[r2SCAN] monoclinic TbMo2SbO9 [C2/c, No. 15]: mean Bader charge (Tb) = 2.34 e, mean Bader charge (Mo) = 2.75 e, mean Bader charge (Sb) = 2.02 e, mean Bader charge (O) = -1.10 e
[r2SCAN] orthorhombic CaLaRhCu [Amm2, No. 38]: mean Bader charge (Ca) = 1.31 e, mean Bader charge (La) = 1.24 e, mean Bader charge (Rh) = -1.57 e, mean Bader charge (Cu) = -0.98 e
[r2SCAN] monoclinic AgSbS2 (silver antimony sulfide) [P2/c, No. 13]: mean Bader charge (Ag) = 0.49 e, mean Bader charge (Sb) = 1.23 e, mean Bader charge (S) = -0.86 e
[r²SCAN+rVV10] rhombohedral FrRb2Au3Sb2 [R-3m, No. 166]: mean Bader charge (Fr) = 0.74 e, mean Bader charge (Rb) = 0.76 e, mean Bader charge (Au) = -0.53 e, mean Bader charge (Sb) = -0.33 e
[r2SCAN] monoclinic MnFe3Te4 [Cm, No. 8]: mean Bader charge (Mn) = 0.76 e, mean Bader charge (Fe) = 0.66 e, mean Bader charge (Te) = -0.68 e
[r²SCAN+rVV10] rhombohedral Pt3GaO8 [R-3m, No. 166]: mean Bader charge (Pt) = 1.68 e, mean Bader charge (Ga) = 1.95 e, mean Bader charge (O) = -0.87 e
[r²SCAN+rVV10] CsNdTe2 [R-3m]: mean Bader charge (Cs) = 0.76 e, mean Bader charge (Nd) = 1.79 e, mean Bader charge (Te) = -1.27 e
[r2SCAN] cubic Mg3Pt4B3 [I-43d, No. 220]: mean Bader charge (Mg) = 1.67 e, mean Bader charge (Pt) = -1.13 e, mean Bader charge (B) = -0.16 e
[r²SCAN+rVV10] orthorhombic GeH4 (germane) [P212121, No. 19]: mean Bader charge (Ge) = 1.31 e, mean Bader charge (H) = -0.33 e
[r²SCAN+rVV10] trigonal CsRbKSb [P-3m1, No. 164]: mean Bader charge (Cs) = 0.63 e, mean Bader charge (Rb) = 0.67 e, mean Bader charge (K) = 0.70 e, mean Bader charge (Sb) = -2.00 e
[r²SCAN+rVV10] orthorhombic BaSrMgP2 [Cmc21, No. 36]: mean Bader charge (Ba) = 1.26 e, mean Bader charge (Sr) = 1.43 e, mean Bader charge (Mg) = 1.57 e, mean Bader charge (P) = -2.13 e
[r2SCAN] monoclinic Pd7Ag3 [C2/m, No. 12]: mean Bader charge (Pd) = -0.06 e, mean Bader charge (Ag) = 0.15 e
[r²SCAN+rVV10] AcH2I [P-3m1]: mean Bader charge (Ac) = 2.01 e, mean Bader charge (H) = -0.68 e, mean Bader charge (I) = -0.65 e
[r2SCAN] orthorhombic ScAu2Sn [Cmcm, No. 63]: mean Bader charge (Sc) = 1.68 e, mean Bader charge (Au) = -1.06 e, mean Bader charge (Sn) = 0.44 e
[r²SCAN+U] tetragonal WO2 (tungsten dioxide) [P42/mnm, No. 136]: mean Bader charge (W) = 2.52 e, mean Bader charge (O) = -1.26 e
[r2SCAN] tetragonal Ba3ScIn4 [P4/mmm, No. 123]: mean Bader charge (Ba) = 1.07 e, mean Bader charge (Sc) = 1.38 e, mean Bader charge (In) = -1.15 e